formula  symmetry  case  theory  result
MgPdTe  F4̄3m, no. 216  -  DFT-r2SCAN  density 6.67 g/cm³; energy above competing phases 38 meV/atom; cohesive energy 3.44 eV/atom; states at Fermi level 0.03 per eV per atom
Rb₂InGe₄As₇  Cm, no. 8  non-spin-polarized  DFT-r2SCAN  density 4.48 g/cm³; cohesive energy 3.09 eV/atom
Cu₇CdIn₈Te₁₆  I4̄, no. 82  -  HSEsol  density 6.03 g/cm³; energy above competing phases 37 meV/atom
MnRhBi₃  Cmmm, no. 65  -  DFT-r2SCAN  density 10.05 g/cm³; energy above competing phases 26 meV/atom; cohesive energy 3.26 eV/atom; states at Fermi level 0.38 per eV per atom
ScSbS₃  Pnma, no. 62  -  r2SCAN+D4  density 3.79 g/cm³; energy above competing phases 1 meV/atom
MgTi₃  Pm3̄m, no. 221  -  DFT-r2SCAN  density 3.82 g/cm³; energy above competing phases 168 meV/atom; cohesive energy 3.77 eV/atom; states at Fermi level 0.82 per eV per atom
Ce2Mn3Cu9As7  P-6  -  DFT-r2SCAN  density 7.55 g/cm³; energy above competing phases 26 meV/atom; cohesive energy 3.93 eV/atom; states at Fermi level 0.06 per eV per atom
UAu₄  I4/m, no. 87  -  DFT-r2SCAN  density 16.86 g/cm³; energy above competing phases -29 meV/atom; cohesive energy 4.20 eV/atom; states at Fermi level 0.39 per eV per atom